According to rev-vdW-DF2, B in place of one Si atom 0.5 Å below the Si-terminated tetragonal WSi2(112) surface (remark: this method missed its lab check on pure metals) has a substitution energy (B taken from gaseous BH3 minus 3/2 H2, Si returned to solid Si) of -0.32 eV and a segregation energy (from the like site 4.4 Å deep, negative if this site is favored) of -0.90 eV.

According to r²SCAN+rVV10 on rescaled r²SCAN geometries, Ar trapped at a vacancy in Rh (Fm-3m) (vacancies in equilibrium, under 1 bar of Ar, if no compound forms) (remark: not checked against measurements) has a log10 of the solubility in Ar atoms per host atom (100 °C) of -102.0, a log10 of the solubility in Ar atoms per host atom (400 °C) of -59.4 and a log10 of the solubility in Ar atoms per host atom (800 °C) of -39.6.

At the PBEsol level, SrAu2Ga2 (P4/nmm) (r2SCAN structure) shows a ballistic conductance per area (across the (001) plane) of 0.310 ×10¹⁵ S/m², a ballistic conductance per area (across the (100) plane) of 0.655 ×10¹⁵ S/m², a ballistic conductance per area (across the (110) plane) of 0.616 ×10¹⁵ S/m², a ballistic conductance per area (across the (101) plane) of 0.627 ×10¹⁵ S/m² and a ballistic conductance per area (across the (111) plane) of 0.602 ×10¹⁵ S/m².

At the scalar-relativistic CCSD(T) level, a pair of neutral He and Se atoms in vacuum (lowest potential curve found, separated-atom asymptote set to zero) (remark: not checked against measurements) shows an interaction energy (0.3 Å apart) of 568.4 eV, an interaction energy (0.35 Å apart) of 397.3 eV, an interaction energy (0.4 Å apart) of 289.9 eV, an interaction energy (0.45 Å apart) of 217.4 eV, an interaction energy (0.5 Å apart) of 165.2 eV and an interaction energy (0.6 Å apart) of 96.13 eV.

According to PBE0-D3(BJ), gaseous GeF4 has a Ge-F distance (centre to ligand) of 1.686 Å, an intrinsic atomic orbital charge on the central Ge of 2.05 e and a Bader charge on the central Ge of 2.73 e.

At the ωB97M-V//ωB97X-D3(BJ) level, gaseous OsI4⁺ (cation of: osmium tetraiodide) (remark: the ion may have a lower form) shows a ground-state spin multiplicity of 2.

According to rev-vdW-DF2, the reaction CH2CHCCH* → CH2CHCC* + H* on Cu(111) (remark: this method missed its lab check) has an activation barrier from the adsorbed reactant of 1.51 eV and an energy of the transition state relative to the gas-phase reactant of 0.08 eV.

At the r²SCAN+rVV10 level, a free-standing (111) film of 5 cation layers cut from polar orthorhombic (Pca21) HfO2 (polar axis c, with 1 × (Cl⁻ added on the positive face and H⁺ added on the negative face) per 45 Å² cell) (remark: not checked against measurements) shows a mean bond length of OH bound to 2 cations (at the polarization's negative face) of 2.19 Å and a mean Bader charge of OH bound to 2 cations (at the polarization's negative face) of -0.70 e.

At the r2SCAN level, the 13 O atoms (those within 4 Å of the defect) at an O vacancy holding one H (charge -1; as H on metal; the missing O was bonded to 3 In and 1 Ga; nearest metals Ga at 2.0 Å, In at 2.2 Å, In at 2.3 Å, In at 2.7 Å and In at 3.0 Å) in low-density a-InGaZnO4 (ρ = 5.53 g/cm³) (remark: not checked against measurements; a learned potential made the glass; metals trap two of the electrons, and in HSE06 such forms are almost never as stable as charge +1; without the cell's charged background, about 0.2 eV higher per unit of positive charge) shows a mean initial-state O 1s binding-energy shift (relative to the same atoms without the defect) of 0.07 eV.

At the r2SCAN level, Mo (Im-3m) (in shear on (110) along [001], other stresses relaxed) shows a true shear stress (at 21% shear strain) of 18.2 GPa, a true shear stress (at 24.5% shear strain) of 20.2 GPa, a true shear stress (at 28% shear strain) of 21.7 GPa, a true shear stress (at 31.5% shear strain) of 22.5 GPa, a true shear stress (at 35% shear strain) of 22.1 GPa and a true shear stress (at 38.5% shear strain) of 20.7 GPa.

At the PBEsol on HSE06 geometries level, Mg on Si's site next to interstitial H in alpha-quartz SiO2 (P3221) (charge 0, spin 1/2, about C1 symmetry, nucleus: Si with 4 O at 1.61 to 1.62 Å, 3.81 Å from the atom with the most spin) shows a net spin on the atom (in its Voronoi cell) of 0.000 electrons.

At the HSE06//r²SCAN+rVV10 level, hydroxylated monoclinic ZrO2(-111), with 4.5 bridging OH per nm² (remark: a thin slab's edges, which may be those of its other face) shows a valence band maximum relative to the vacuum level of -7.20 eV and a conduction band minimum relative to the vacuum level of -1.72 eV.

At the PBE0-D3(BJ)//ωB97X-D3(BJ) level, the gas-phase DEA channel HfF3(OH) + e⁻ → HfF3 + OH⁻ (remark: not checked against measurements) shows a thermochemical threshold energy at 0 K of 4.04 eV.

According to r2SCAN, heavily doped β-Ga2O3 (C2/m) in which Ge occupies 2.5% of the Ga positions (N_Ge = 9.5×10²⁰ cm⁻³) (neutral dopant in a periodic supercell, site coordinated by 4 O, undoped r2SCAN lattice parameters, Cs site symmetry, without SOC) (remark: not checked against measurements; another form is close in energy, and other methods may prefer it) has a shift of the valence band edge on doping (aligned at the host's cores) of -0.031 eV, a spectral weight kept by the valence band edge of 97 %, a share of the valence band edge on Ge of 0.0 %, a shift of the conduction band edge on doping (aligned at the host's cores) of -0.104 eV, a spectral weight kept by the conduction band edge of 99 % and a share of the conduction band edge on Ge of 2.4 %.

At the PBEsol level, rutile TiO2 with 2 Ti replaced by Al and 1 oxygen vacancy in a supercell of 16 formula units (most stable configuration found, (101)-oriented film, +1% in-plane biaxial strain, P1 symmetry, axes of the ideal rutile cell, monodomain at 0 K and fixed strain) (remark: the same calculation in r2SCAN+rVV10 missed its lab check; the rutile cell can't hold a distortion that may lower it; for one orientation of the dopants; seems to include a switch that may be irreversible; the cell is polar, so this may be a frozen ferroelectric's response; undoped rutile TiO2 comes out much too soft) shows a permittivity between fields of ±1 MV/cm (normal to the film) of 243, a polarization induced by 1 MV/cm (normal to the film, in the stiffer sense) of 9.24 μC/cm² and an energy density stored at 1 MV/cm (normal to the film, in the stiffer sense) of 4.06 J/cm³.

According to r²SCAN+rVV10, tetragonal ZrO2:Ga,Nb (P42/nmc, 6.25% Ga and 6.25% Nb relative to all cations) (fully relaxed, single Zr28Ga2Nb2O64 SQS) (remark: this method missed its lab check; the cell is held, and may deform if free) has a mean static permittivity (at fixed strain) of 56.5, a lowest principal static permittivity (at fixed strain) of 17.9, a middle principal static permittivity (at fixed strain) of 70.8 and a highest principal static permittivity (at fixed strain) of 80.8.

At the r²SCAN ΔSCF on r²SCAN+rVV10 geometries level, a surface O atom (bonded to H and Al, and to Al of the adsorbate; 0.2 Å below the adsorbate-free surface's top heavy atom) beside intact adsorbed AlHMe2 on amorphous Al2O3 with 7.2 OH per nm² (coverage 0.90 per nm²) (remark: its lab check passed, but had no case like this; one small patch, and a learned potential made the glass; the surface is metastable, as it has a lower form; a bond of the surface opens) shows a core-level O 1s binding energy (from the vacuum level of the adsorbate-free surface, calibrated to one measured line) of 538.07 eV, a core-level O 1s binding-energy shift (relative to the substrate's own line) of 2.04 eV, an initial-state part of the O 1s shift (relative to the substrate's own line) of 1.08 eV and a final-state (screening) part of the O 1s shift (relative to the substrate's own line) of 0.96 eV.

According to PBEsol, the clean TiN(100) surface with an adsorbed Cu_5 cluster (no reaction with the surface) (remark: the same calculation in r2SCAN+rVV10 missed its lab check; the flat form isn't level) has an energy of the heaped or upright form less the flat-lying form of -0.59 eV.

At the HSE06//r²SCAN+rVV10 level, the reaction N(surface) + 3 HBr(g) → 3 Br(surface) + NH3(g) on AlN(10-10), starting from the clean surface, with 2.2 N per nm² each exchanged for 3 Br (0.93 nm² surface cell) (remark: not checked against measurements) shows a mean reaction energy (from zero up to this coverage) of -4.36 eV and a mean reaction energy (from 1.1 per nm² up to this coverage) of -4.03 eV.

According to r2SCAN, interstitial H at the antiphase boundary on (110) in SiC (F-43m) (after shear displacement parallel to the boundary plane, starting from the ideal structure, defect charge q = +1) (remark: not checked against measurements) has a segregation energy (on the lowest site in the fault, negative if bound) of -0.840 eV.

At the DD-PBE0 on HSE06 geometries level, Cu on Ti's site in anatase TiO2 (I41/amd) (charge +1, spin 2, about Cs symmetry) (remark: a lower, rearranged state exists) shows a net spin on all the Cu atoms of 1.04 electrons, a net spin on all the O atoms of 3.02 electrons and a net spin on all the Ti atoms of -0.06 electrons.

According to ωB97X-D3(BJ), the gas-phase reaction MoOF4 + HOSiH2OSiH2OH → Mo(OSiH2OSiH2OH)(OH)F4 (second reactant: a molecular model of a pair of neighbouring silanols; surface modeled: silica) has a Mo-O distance (new bond in the product) of 1.83 Å, a Mo-O Mayer bond order (new bond in the product) of 1.02, a H-O distance (shorter new bond in the product) of 0.97 Å, a H-O Mayer bond order (shorter new bond in the product) of 0.91, a H-O distance (longer new bond in the product) of 1.00 Å and a H-O Mayer bond order (longer new bond in the product) of 0.86.

At the rev-vdW-DF2 level, *NH2 → *NH + *H on the Al/Ni-terminated NiAl(110) facet (remark: this method missed its lab check) shows an activation barrier from the adsorbed reactant of 0.97 eV.

At the G0W0 from r²SCAN + r²SCAN relaxation energies level, the arsenic interstitial (As_i) in zinc-blende CdS (remark: a lower state may be missing; the guest may have taken a host atom's site; an unsure finite-size correction; a charge may not be stable; not converged with the cell's size; not checked against measurements) shows a transition level above valence band (+3/+2) of 0.77 eV.

According to r2SCAN, W on Ga's site with added H near the interface of amorphous SiO2 on amorphous InGaZnO4 (2.7 Å into the amorphous InGaZnO4 from interface 1) (remark: one site in one model; includes a wider rearrangement of the stack; an unsure charge correction; the passivant doesn't stay bonded at the defect; its depth differs with its charge; not checked against measurements) has a binding energy (positive if bound) relative to interstitial H 6.0 Å into the amorphous InGaZnO4 (Fermi level at the VBM of amorphous InGaZnO4) of -0.14 eV, a binding energy (positive if bound) relative to interstitial H 6.0 Å into the amorphous InGaZnO4 (Fermi level at mid-gap of amorphous InGaZnO4) of -0.14 eV and a binding energy (positive if bound) relative to interstitial H 6.0 Å into the amorphous InGaZnO4 (Fermi level at the CBM of amorphous InGaZnO4) of -0.14 eV.

According to HSE06 on r²SCAN+rVV10 geometries, wurtzite-structure Al0.75Sc0.25N with 16.7% of its cation sites occupied by Y (uniform switching path through layered-hexagonal, (0001) film, ε_biax = +1%, one quasirandom Al28Sc12Y8N48 cell) (remark: not checked against measurements) has a switching barrier of 181.1 meV per formula unit.

At the ωB97X-D3(BJ) level, the gas-phase ligand exchange TiCl4 + AlH3 → TiHCl3 + AlH2Cl shows a Ti-Cl distance (reacting bond in the first reactant) of 2.16 Å, a Ti-Cl Mayer bond order (reacting bond in the first reactant) of 1.20, a Hirshfeld charge on the Ti in the first reactant of 0.42 e, a Al-H distance (reacting bond in the second reactant) of 1.59 Å, a Al-H Mayer bond order (reacting bond in the second reactant) of 0.95 and a Hirshfeld charge on the Al in the second reactant of 0.49 e.

At the transition-state theory on RPBE//r²SCAN+rVV10 level, the reaction N-H* + AlMe3 → N-AlMe2* + CH4 (first ligand exchange) on NH2/H-terminated Si(100)-(2×1) (one of each per dimer, all NH2 on the same side of the dimer row) (1.18 nm² supercell) (remark: r2SCAN+rVV10 missed its lab check on barriers) shows a log10 of the rate constant of crossing the barrier in s⁻¹ (from the adsorbed state, 400 °C) of 6.4.

At the optB88-vdW//r²SCAN+rVV10 level, the reaction Ru(chd)(CO)3 → RuC9H8O3* (in which its Ru-C bond parts; Ru(chd)(CO)3 = tricarbonyl(1,3-cyclohexadiene)ruthenium) on bare (111) face of platinum (1.07 nm² supercell) (remark: r2SCAN+rVV10 missed its lab check on barriers; its electronic state is in doubt; the adsorbed molecule has a nearly broken bond; the saddle may be that of another motion) shows an activation barrier (from the adsorbed state) of 1.81 eV.

According to ωB97M-V//ωB97X-D3(BJ), the gas-phase dissociative ionization e⁻ + Mo(acac)2 → Mo(acac)⁺ + acac + 2 e⁻ (acac: acetylacetonato) (remark: not checked against measurements) has a thermochemical threshold energy at 0 K of 10.79 eV.

According to r²SCAN molecular dynamics, a recoiling N atom in Si3N4 (β-Si3N4 structure, on a threefold axis, bonded to 3 Si, 182-atom cell at 0 K, kicked along [0.03 -0.27 0.24 1], 41° from pointing at a bonded neighbour, on a line that passes 0.9 Å from the N atom 2.7 Å ahead, one trajectory after a recoil of 17.2 eV) has a kinetic energy of the struck atom (at 2.99 fs) of 13.95 eV, a kinetic energy of the struck atom (at 3.8 fs) of 12.23 eV, a kinetic energy of the struck atom (at 5.6 fs) of 9.08 eV, a kinetic energy of the struck atom (at 7.67 fs) of 7.63 eV, a kinetic energy of the struck atom (at 12.47 fs) of 3.91 eV and a kinetic energy of the struck atom (at 17.65 fs) of 2.48 eV.

According to a collision-limit estimate on ωB97M-V//PBE0-D3(BJ) with Lindemann falloff, the gas-phase reaction SiF3CH3 → SiF3CH2 + H (remark: not checked against measurements) has a log10 of an upper bound on the rate constant in s⁻¹ (300 °C, in 100 Pa of N2) of -21.8.